Mo(110) slab with a N(CH3)2 adsorbate layer, 1.12 nm² of surface per periodic cell / RPBE//rev-vdW-DF2 / mean formation energy per adsorbate (0.9 per nm², against CH4(g), NH3(g) and H2(g)): 1.81 eV / mean formation energy per adsorbate (1.8 per nm², against CH4(g), NH3(g) and H2(g)): 1.83 eV / mean formation energy per adsorbate (2.7 per nm², against CH4(g), NH3(g) and H2(g)): 1.89 eV / mean formation energy per adsorbate (3.6 per nm², against CH4(g), NH3(g) and H2(g)): 1.91 eV / mean formation energy per adsorbate (4.5 per nm², against CH4(g), NH3(g) and H2(g)): 2.23 eV / mean formation energy per adsorbate (5.3 per nm², against CH4(g), NH3(g) and H2(g)): 2.46 eV
(CH3)3CN adsorbate layer on the mixed Mo–Si termination of tetragonal MoSi2(110), 1.61 nm² of surface per periodic cell / optB88-vdW//rev-vdW-DF2 (remark: not checked against measurements; a forced packing, past saturation) / mean formation energy per adsorbate (3.7 per nm², against CH4(g), NH3(g) and H2(g)): 2.13 eV
layer of N adatoms on the Si-terminated C49-TiSi2(021) surface (a < c < b setting), 1.36 nm² of surface per periodic cell / rev-vdW-DF2 (remark: not checked against measurements; the surface itself rearranges) / mean formation energy per adsorbate (9.6 per nm², against N2(g)): -1.01 eV
Ir(211) slab with a SiH adsorbate layer, 1.09 nm² of surface per periodic cell / optB88-vdW//rev-vdW-DF2 (remark: lies above a mixture of thinner and denser layers in rev-vdW-DF2) / mean formation energy per adsorbate (12.8 per nm², against SiH4(g) and H2(g)): -1.35 eV